Calculated properties

formula & symmetry & system & functional & result \\
\hline
MgIrRhAl & F-43m & (001) biaxial strain, ε = +3% & DFT-LDA & density of states within about 0.2 eV of the Fermi energy 0.284 states/eV per atom; mean Fermi velocity ⟨v$_F$⟩ 8.681 10⁵ m/s; E(ε) − E(0) 26.32 meV per atom; average of the two in-plane principal stresses (tension taken as positive) 10.03 GPa \\
RhCo3 & Imm2 & - & DFT-LDA & density of states within about 0.2 eV of the Fermi energy 1.253 states/eV per atom; mean Fermi velocity ⟨v$_F$⟩ 2.560 10⁵ m/s; near-E$_F$ spin polarization -2.73 %; max. atomic spin moment m$_s$ 1.621 Bohr magnetons; MCA energy (positive for easy-axis anisotropy) -0.059 meV per atom; K$_{MCA}$ (> 0 for an easy axis) -0.862 MJ/m³ \\
W$_4$Ni$_3$ & P6/mmm & - & r2SCAN+rVV10 & density of states within about 0.2 eV of the Fermi energy 1.097 states/eV per atom \\
Zr$_2$TaSb & P4/mmm & - & SOGGA & density of states within about 0.2 eV of the Fermi energy 0.561 states/eV per atom; mean Fermi velocity ⟨v$_F$⟩ 4.211 10⁵ m/s \\
Sc2Nb2Fe2SiGe3 & Cm & +0.75% biaxial strain in the (100) plane & HSE06 hybrid DFT & density of states within about 0.2 eV of the Fermi energy 0.442 states/eV per atom; E(ε) − E(0) 1.528 meV per atom; average of the two in-plane principal stresses (tension taken as positive) 2.093 GPa \\
Ni$_2$CoAl$_3$ & P4/mmm & - & r2SCAN meta-GGA & density of states within about 0.2 eV of the Fermi energy 0.441 states/eV per atom; arithmetic mean of the Voigt and Reuss shear moduli 97.57 GPa; Young's modulus (Voigt–Reuss–Hill average) 249.4 GPa; elastic stiffness constant C$_{11}$ 280.2 GPa; elastic stiffness constant C$_{12}$ 122.5 GPa; elastic stiffness constant C$_{13}$ 159.3 GPa \\
Y$_3$Tl & Pm-3m & (111) biaxial strain, ε = +1.5% & HSE06 hybrid DFT & density of states within about 0.2 eV of the Fermi energy 1.362 states/eV per atom; mean Fermi velocity ⟨v$_F$⟩ 2.571 10⁵ m/s; E(ε) − E(0) 3.087 meV per atom; average of the two in-plane principal stresses (tension taken as positive) 1.268 GPa \\
CuAu-type NbIr & - & uniaxial [001] strain of +2%, laterally clamped & SCAN & density of states within about 0.2 eV of the Fermi energy 0.804 states/eV per atom; mean Fermi velocity ⟨v$_F$⟩ 6.307 10⁵ m/s \\
Ba$_2$Pt$_2$Pd$_2$P$_3$ & I-4m2 & constrained to the Ca$_2$Pt$_2$Pd$_2$P$_3$ lattice & HSE12s & density of states within about 0.2 eV of the Fermi energy 0.284 states/eV per atom \\
TiCrAs$_2$ & Pmc2$_1$ & constrained to the TiMoAs$_2$ lattice & r2SCAN meta-GGA & density of states within about 0.2 eV of the Fermi energy 0.572 states/eV per atom \\
Mo$_3$Rh$_4$Ir & Cmm2 & - & r2SCAN+rVV10 & density of states within about 0.2 eV of the Fermi energy 0.886 states/eV per atom \\
Ti$_3$Cr$_2$C$_2$N$_3$ & I4mm & under an applied pressure of 4 GPa & DFT (PBEsol) & density of states within about 0.2 eV of the Fermi energy 0.472 states/eV per atom; max. atomic spin moment m$_s$ 2.258 Bohr magnetons \\